Calculations on an O atom (bonded to 2 In, 1 Ga and 1 Zn; 2.51 Å from the defect) at interstitial H (charge +1; as a hydroxyl; nearest metals Zn at 2.3 Å, Zn at 2.4 Å, In at 2.6 Å, Zn at 2.7 Å and Ga at 2.9 Å) in amorphous InGaZnO4 of low density (4.75 g/cm³) with HSE06 on r²SCAN geometries (remark: such values missed their lab check; a learned potential made the glass) yield an electric quadrupole coupling constant C_Q of the O-17 nucleus of -2.85 MHz.